DFT results

* amorphous InGaZnO4 of low density (5.53 g/cm³), O atom (bonded to 3 In and 1 Zn; 3.81 Å from the defect) at interstitial H (charge +1; as a hydroxyl; nearest metals Zn at 2.4 Å, In at 2.6 Å, In at 2.7 Å, Ga at 2.9 Å and In at 3.4 Å): HSE06 on r²SCAN geometries (remark: such values missed their lab check; a learned potential made the glass; includes a lasting rearrangement of the glass) ¹⁷O C_Q -3.32 MHz